Calculated properties

Si: the Si(001) surface with 1 N, 3 P and 2 H added, and 3 Si removed, structure f4617f by DFT-r2SCAN => energy from the start -0.42 eV